First-principles data

crystal & case & functional & calculated minimum direct energy gap [eV] \\
\hline
monoclinic benzene (C6H6) & +3% biaxial strain in the (001) plane, other dimensions held & mTASK & 5.921 \\